First-principles data

- amorphous InGaZnO4 of low density (4.75 g/cm³), O atom (neighbours Zn at 1.90 Å (which has 4 O), In at 2.03 Å (4 O), In at 2.05 Å (5 O); 2.44 Å from the defect) at an O vacancy (charge +1; the missing O was bonded to 3 In; nearest metals In at 2.2 Å, In at 2.3 Å, In at 3.0 Å, Zn at 3.2 Å and In at 3.7 Å): r2SCAN meta-GGA (remark: a learned potential made the glass; this form is never the stable one in HSE06) s-orbital spin population in the atom's PAW sphere 0.008 electrons, l = 1 projected spin population in the atom's PAW augmentation sphere 0.038 electrons
- amorphous Ga-Zn oxide (Ga:Zn = 2:1), Ga atom (neighbours O at 1.91, 1.91, 1.95, 2.00 and 2.08 Å; nearest metal Zn at 2.89 Å; 4.31 Å from the defect) at an O vacancy (charge +1; the missing O was bonded to 2 Ga and 1 Zn; nearest metals Ga at 1.7 Å, Ga at 1.8 Å, Zn at 2.2 Å, Zn at 3.0 Å and Ga at 3.0 Å): HSE06 on r²SCAN geometries (remark: a learned potential made the glass; this form is never the stable one in HSE06) s-orbital spin population in the atom's PAW sphere 0.005 electrons, l = 1 projected spin population in the atom's PAW augmentation sphere 0.004 electrons, l = 2 spin population in the atom's PAW augmentation sphere 0.001 electrons